* Al2 S2 Se1 (space group C2/m), atomically thin sheet, 4-layer-thick film: LDA (remark: doubtful) electron band mass 0.67 m0
* Hf2Ni2GaSb (space group I-42d): PBEsol electron band mass 0.52 m0
* Ge1 Te4 Ti1 (space group Cmc2<sub>1</sub>): r2SCAN+D3(BJ) electron band mass 0.44 m0
* Lu4 O3 S5 (space group Cm): r2SCAN+D4 (remark: doubtful) electron band mass 1.35 m0
* Mg2 Mn2 Se3 Te1 (space group Fmm2): PBEsol (remark: not the ground state) electron band mass 1.60 m0
* As1 P5 (space group Cm), atomically thin sheet, 2-layer-thick film: rev-vdW-DF2 electron band mass 0.17 m0
* Hg2 Mg1 S1 Se2 (space group Cmc2<sub>1</sub>): LDA (remark: doubtful: the gap is so narrow that the bands may be inverted) electron band mass 0.04 m0
* Cl1 S1 Sc1 (space group Pmmn), atomically thin sheet, 2-layer-thick film: TPSS (remark: doubtful) electron band mass 0.81 m0
* Cd4 Se2 Te3 Zn1 (space group R3m): optPBE-vdW (remark: doubtful: the gap is so narrow that the bands may be inverted) electron band mass 0.04 m0
* Hf2Ti2SnS10 (space group C2/m), sheet, 1 layer: HSE06+D3(BJ) electron band mass 0.47 m0
* ordered In<sub>0.875</sub>Ga<sub>0.125</sub>Se (space group Cm), atomically thin sheet, 1-layer-thick film: LDA electron band mass 0.16 m0
* Li1 Na1 Te2 Zn1 (space group P3m1): mBJ electron band mass 0.20 m0
* S2 Sb4 Se1 Te3 (space group Cm), atomically thin sheet, 2-layer-thick film: HSE06+D3(BJ) electron band mass 0.15 m0
* C2 Cu1 F6 O6 S2 (space group P-1): rVV10 (remark: doubtful) electron band mass 4.15 m0
* Br4 Cl2 Cs1 In1 Pb1 (space group C2): r2SCAN electron band mass 1.08 m0
* Cu1 F6 K1 Na1 Rb1 (space group F-43m): vdW-DF2 electron band mass 1.93 m0
* As1 S2 (space group C2), atomically thin sheet, 3-layer-thick film: r2SCAN+D3(BJ) electron band mass 1.28 m0
* I2 O4 Pb3 Te1 (space group Amm2): r2SCAN+rVV10 electron band mass 0.39 m0
* In1 Mg1 Rh1 Zr1 (space group F-43m): MS-B86bl electron band mass 0.76 m0
* CuAsO2 (space group P-1): LDA+U electron band mass 0.85 m0
* C2 F1 K1 O6 Pb2 (space group P6<sub>3</sub>/mmc): TASK electron band mass 0.62 m0
* Ag1 Al3 As1 P1 Te2 (space group I2<sub>1</sub>2<sub>1</sub>2<sub>1</sub>): PBEsol electron band mass 0.38 m0
* Au2 F8 Sn1 (space group P-1): HISS (remark: doubtful) electron band mass 3.97 m0
* ZnTa2O6 (space group C2): PBEsol (remark: doubtful) electron band mass 1.02 m0
* Mo3 S2 Se8 W2 (space group Cm), atomically thin sheet, 1-layer-thick film: r2SCAN+D3(BJ) electron band mass 0.46 m0
* molybdenum ditelluride (space group P-6m2): HSE06 (remark: doubtful) electron band mass 0.52 m0
* Cs2 In4 K1 O4 Rb1 (space group P1): LDA electron band mass 0.39 m0
* Hf2N2Se (space group Immm): LDA (remark: doubtful) electron band mass 0.40 m0
* Cu1 Li5 O4 (space group C2/m): PBEsol electron band mass 1.13 m0
* Cd3 Mg1 Se3 Te1 (space group R3m): SCAN electron band mass 0.13 m0
* Hf2 S10 Sn1 Zr2 (space group C2/m), atomically thin sheet, 2-layer-thick film: HISS electron band mass 0.46 m0
* ordered Mg<sub>0.5</sub>Hg<sub>0.5</sub>O (space group C2/c): r2SCAN-L electron band mass 0.50 m0